Relaxed structures from a DFT study of the recoil ejection of S from the surface of initially bare Mo(100), then modified (added S: 15.2 per nm²)

They can include metastable forms, forms that only their symmetry keeps from distorting, and reference structures, such as a clean host or a free molecule. Many lattices were held, and may come from another functional. Learned potentials proposed many of the starting structures, and made any amorphous part.

A slab (56 Mo and 12 S atoms), relaxed in r2SCAN with the first 16 atoms held:
68
Lattice="8.8926 0 0 0 8.8926 0 0 0 26" pbc="T T F"
Mo 2.223 0 2
Mo 6.67 0 2
Mo 0 2.223 2
Mo 4.446 2.223 2
Mo 2.223 4.446 2
Mo 6.67 4.446 2
Mo 0 6.67 2
Mo 4.446 6.67 2
Mo 0 0 3.572
Mo 4.446 0 3.572
Mo 2.223 2.223 3.572
Mo 6.67 2.223 3.572
Mo 0 4.446 3.572
Mo 4.446 4.446 3.572
Mo 2.223 6.67 3.572
Mo 6.67 6.67 3.572
Mo 6.666 0.004 5.134
Mo 4.447 2.222 5.12
Mo 8.889 2.227 5.134
Mo 2.22 4.45 5.135
Mo 6.67 4.445 5.12
Mo 0.001 6.669 5.12
Mo 4.443 6.673 5.134
Mo 2.224 8.892 5.12
Mo 8.889 0.003 6.707
Mo 2.22 2.226 6.707
Mo 6.676 2.216 6.689
Mo 0.007 4.44 6.689
Mo 4.443 4.449 6.707
Mo 2.23 6.663 6.689
Mo 6.666 6.673 6.707
Mo 4.453 8.886 6.689
Mo 2.205 0.018 8.151
Mo 4.429 2.241 8.151
Mo 6.652 4.464 8.151
Mo 8.875 6.687 8.151
Mo 0.029 2.194 8.313
Mo 2.252 4.417 8.313
Mo 4.475 6.641 8.313
Mo 6.698 8.864 8.313
Mo 6.709 2.184 9.773
Mo 0.04 4.407 9.773
Mo 2.263 6.63 9.773
Mo 4.486 8.853 9.773
Mo 8.804 0.088 10.092
Mo 2.135 2.311 10.092
Mo 4.358 4.534 10.092
Mo 6.581 6.758 10.092
S 4.469 2.201 10.675
S 6.692 4.424 10.673
S 0.022 6.647 10.675
S 2.245 8.871 10.673
Mo 6.397 0.272 11.827
Mo 8.621 2.495 11.826
Mo 1.951 4.718 11.827
Mo 4.175 6.941 11.826
Mo 3.781 0.663 12.447
Mo 6.007 2.889 12.447
Mo 8.227 5.109 12.447
Mo 1.56 7.335 12.447
S 8.659 0.234 12.599
S 1.989 2.457 12.599
S 4.213 4.68 12.599
S 6.436 6.903 12.599
S 5.569 1.1 13.963
S 7.795 3.321 13.964
S 1.123 5.547 13.963
S 3.348 7.768 13.964
